Simulation summary

Task: estimate the r2SCAN result for Ni13Ga5 (space group C2/m).
Answer: net magnetization 0.02 Bohr magnetons per atom

Q: What does r2SCAN give for Y2Sc3 (space group I4/mmm)?
A: The net magnetization is 0.00 Bohr magnetons per atom.

Task: estimate the r2SCAN+U+rVV10 result for Cs4Mn3SnCl12 (space group Im-3m).
Answer: net magnetization 0.00 Bohr magnetons per atom

Q: What does r2SCAN+rVV10 give for Cs2KCuCl6 (space group Fm-3m)?
A: The net magnetization is 0.00 Bohr magnetons per atom.

Q: What does r2SCAN give for Y4Ga2O (space group P21/m)?
A: The net magnetization is 0.05 Bohr magnetons per atom.

Task: estimate the r2SCAN+rVV10 result for Mn2AsTe2 (space group R-3m).
Answer: net magnetization 1.44 Bohr magnetons per atom

Q: What does r2SCAN give for Ni6AlSi (space group P4/mmm)?
A: The net magnetization is 0.00 Bohr magnetons per atom.

Q: What does r2SCAN give for Ba2AlSi (space group P21/m)?
A: The net magnetization is 0.20 Bohr magnetons per atom.

Q: What does r2SCAN give for La3Sc2Ag3 (space group Immm)?
A: The net magnetization is 0.23 Bohr magnetons per atom.

Task: estimate the r2SCAN result for SnMoO4 (space group I41md).
Answer: net magnetization 0.33 Bohr magnetons per atom

Q: What does r2SCAN give for ScCoRhGa (space group F-43m)?
A: The net magnetization is 0.00 Bohr magnetons per atom.

Task: estimate the r2SCAN+rVV10 result for Rb3LiU2Te6 (space group C2/m).
Answer: net magnetization 0.33 Bohr magnetons per atom

Q: What does r2SCAN give for Fe2Pt3Zn (space group P4/mmm)?
A: The net magnetization is 1.22 Bohr magnetons per atom.

Q: What does r2SCAN+rVV10 give for Ce5AmP6 (space group C2/m)?
A: The net magnetization is 0.00 Bohr magnetons per atom.

Q: What does r2SCAN+U give for K3VF6 (space group C2/m)?
A: The net magnetization is 0.20 Bohr magnetons per atom.

Q: What does r2SCAN+U give for CaNi2O4 (space group I41/amd)?
A: The net magnetization is 0.29 Bohr magnetons per atom.

Task: estimate the r2SCAN result for Ni15Al4As (space group P4/mmm).
Answer: net magnetization 0.00 Bohr magnetons per atom

Task: estimate the r2SCAN result for V5Cr6Al (space group Immm).
Answer: net magnetization 0.58 Bohr magnetons per atom

Task: estimate the r2SCAN result for Sc2Mn12GaGe11 (space group P-6m2).
Answer: net magnetization 0.02 Bohr magnetons per atom

Q: What does r2SCAN+rVV10 give for C14H20CoN18S2 (space group P-1)?
A: The net magnetization is 0.05 Bohr magnetons per atom.

Q: What does r2SCAN give for SrLaCuGaO5 (space group Cm)?
A: The net magnetization is 0.00 Bohr magnetons per atom.

Task: estimate the r2SCAN result for AlB2-type gadolinium diboride.
Answer: net magnetization 2.47 Bohr magnetons per atom

Q: What does r2SCAN+U give for cubic potassium manganese trifluoride?
A: The net magnetization is 0.00 Bohr magnetons per atom.

Task: estimate the r2SCAN+U result for Li2CoP2O7 (space group C2/c).
Answer: net magnetization 0.00 Bohr magnetons per atom